First-principles data

amorphous In-Ga-Zn oxide (In:Ga:Zn = 3:2:1), O atom (bonded to 2 In and 1 Ga; 2.66 Å from the defect) at an O vacancy holding one H (charge -1; as H on metal; the missing O was bonded to 1 In, 2 Ga and 1 Zn; nearest metals Ga at 1.8 Å, In at 1.9 Å, Ga at 2.3 Å, Zn at 2.3 Å and Ga at 3.5 Å) by r2SCAN (remark: such values missed their lab check; a learned potential made the glass; metals trap two of the electrons, and in HSE06 such forms are almost never as stable as charge +1) => ¹⁷O NMR quadrupolar coupling parameter C_Q 5.22 MHz, electric-field-gradient (EFG) asymmetry η 0.61
amorphous In-Ga mixed oxide with a molar In-to-Ga ratio of 2:1, O atom (bonded to 2 In and 1 Ga; 3.58 Å from the defect) at an O vacancy (charge +2; the missing O was bonded to 2 In and 1 Ga; nearest metals Ga at 2.1 Å, In at 2.3 Å, In at 2.4 Å, In at 3.4 Å and In at 3.6 Å) by LAK on r²SCAN geometries (remark: such values missed their lab check; a learned potential made the glass) => ¹⁷O NMR quadrupolar coupling parameter C_Q 4.64 MHz